DFT results

crystal  space group  method  result
As4 Cd1 Ga4 S1  R3m  Boltzmann equation in r2SCAN  relative coherence contribution to the lattice thermal conductivity at 300 K (BTE, r2SCAN) 0.75 %; r2SCAN Boltzmann-transport lattice thermal conductivity anisotropy (highest/lowest direction) at 300 K 2.08; κ_lat along the lowest-conductivity axis (T = 300 K, BTE, r²SCAN) 9.34 W m⁻¹ K⁻¹; mean phonon Γ/ω at 300 K (r2SCAN BTE) 0.68 %; lattice thermal conductivity (κxx + κyy + κzz)/3 at 300 K in r2SCAN 16.05 W m⁻¹ K⁻¹
Ag2 Al1 O4 Sc1  P3̄m1  Boltzmann equation in r2SCAN  relative coherence contribution to the lattice thermal conductivity at 300 K (BTE, r2SCAN) 1.46 %; r2SCAN Boltzmann-transport lattice thermal conductivity anisotropy (highest/lowest direction) at 300 K 1.23; κ_lat along the lowest-conductivity axis (T = 300 K, BTE, r²SCAN) 18.24 W m⁻¹ K⁻¹; mean phonon Γ/ω at 300 K (r2SCAN BTE) 1.63 %; lattice thermal conductivity (κxx + κyy + κzz)/3 at 300 K in r2SCAN 19.6 W m⁻¹ K⁻¹
monoclinic Gd₂O₃  -  Boltzmann equation in r2SCAN  relative coherence contribution to the lattice thermal conductivity at 300 K (BTE, r2SCAN) 16.80 %; mean phonon Γ/ω at 300 K (r2SCAN BTE) 5.06 %
hexagonal CaAl₂O₄  -  Boltzmann equation in r2SCAN  relative coherence contribution to the lattice thermal conductivity at 300 K (BTE, r2SCAN) 33.06 %; mean phonon Γ/ω at 300 K (r2SCAN BTE) 2.31 %; lattice thermal conductivity (κxx + κyy + κzz)/3 at 300 K in r2SCAN 2.48 W m⁻¹ K⁻¹
O12 Y4 Zr3  P1̄  Boltzmann equation in r2SCAN  relative coherence contribution to the lattice thermal conductivity at 300 K (BTE, r2SCAN) 9.15 %; r2SCAN Boltzmann-transport lattice thermal conductivity anisotropy (highest/lowest direction) at 300 K 1.37; κ_lat along the lowest-conductivity axis (T = 300 K, BTE, r²SCAN) 5.37 W m⁻¹ K⁻¹; mean phonon Γ/ω at 300 K (r2SCAN BTE) 2.10 %; isotropic average of the lattice thermal conductivity tensor at 300 K (Boltzmann transport, r2SCAN meta-GGA) 6.37 W m⁻¹ K⁻¹; average lattice thermal conductivity at 300 K for a grain size of 20 nm (r2SCAN) 2.74 W m⁻¹ K⁻¹
Ag1 Cu1 Se4 Si1 Zn1  I4̄  Boltzmann equation in r2SCAN  relative coherence contribution to the lattice thermal conductivity at 300 K (BTE, r2SCAN) 8.78 %; r2SCAN Boltzmann-transport lattice thermal conductivity anisotropy (highest/lowest direction) at 300 K 1.39; κ_lat along the lowest-conductivity axis (T = 300 K, BTE, r²SCAN) 1.17 W m⁻¹ K⁻¹; mean phonon Γ/ω at 300 K (r2SCAN BTE) 3.81 %; isotropic average of the lattice thermal conductivity tensor at 300 K (Boltzmann transport, r2SCAN meta-GGA) 1.48 W m⁻¹ K⁻¹
chalcopyrite MgGeP₂  -  Boltzmann equation in r2SCAN  relative coherence contribution to the lattice thermal conductivity at 300 K (BTE, r2SCAN) 1.00 %; r2SCAN Boltzmann-transport lattice thermal conductivity anisotropy (highest/lowest direction) at 300 K 1.15; κ_lat along the lowest-conductivity axis (T = 300 K, BTE, r²SCAN) 22.54 W m⁻¹ K⁻¹; mean phonon Γ/ω at 300 K (r2SCAN BTE) 0.70 %; isotropic average of the lattice thermal conductivity tensor at 300 K (Boltzmann transport, r2SCAN meta-GGA) 23.64 W m⁻¹ K⁻¹; average lattice thermal conductivity at 300 K for a grain size of 20 nm (r2SCAN) 4.75 W m⁻¹ K⁻¹
Ge1 In1 Te3  P3̄1m  Boltzmann equation in r2SCAN+rVV10  relative coherence contribution to the lattice thermal conductivity at 300 K (BTE, r2SCAN) 5.97 %; lowest directional κL at 300 K (r2SCAN+vdW) 0.77 W m⁻¹ K⁻¹; r2SCAN+vdW average phonon linewidth-to-frequency ratio at 300 K 2.7 %